Calculated properties

Compound  Case  Theory  Remark  As 3d5/2 binding energy shift relative to the substrate peak [eV]
clean GaAs(110)  surface As atom (bonded to 3 Ga, and to Ga of the adsorbate; 0.2 Å below the adsorbate-free surface's top heavy atom) beside intact adsorbed GaEt3, adsorbed at an areal density of 0.74/nm²  HSE06 ΔSCF on r2SCAN+rVV10 geometries  its lab check passed, but had no case like this; at best metastable, as a reacted form is lower  0.02